Calculated properties

r2SCAN with HSE06 band edges run on CoSi deposited on diamond(111) (remark: this method failed its lab check) finished: n-type barrier height = 4.79 eV, p-type barrier height = 0.51 eV